First-principles data

1. low-density amorphous structure of InGaZnO4 at 5.53 grams per cubic centimetre, In atom (bonded to 6 O at 2.11 to 2.31 Å), quenched, defect-free, sample ID 3: r2SCAN with semicore states (remark: such values missed their lab check, which had only other elements; a learned potential made the glass) QCC C_Q for In-115 145 MHz